Computed values

1. glassy Ta19Nb4.8Ti3.9La2.1O70.3: r2SCAN+rVV10 (remark: a learned potential made the glass) density ρ 6.565 g cm⁻³, modulus of elasticity in tension 79.688 GPa, mean coordination of the cations 5.744, average nearest-neighbor bond length 2.001 Å, formation energy -3.081 eV per atom
2. melt-quenched amorphous iron-boron-phosphorus (65 at.% Fe, 22 at.% B and 13 at.% P): r2SCAN (remark: a learned potential made the glass) density ρ 6.86 g cm⁻³